DFT results

With GGA-PBEsol, we obtain for InGa6P5As2 (R3m) an average electron effective mass of 0.08 m₀.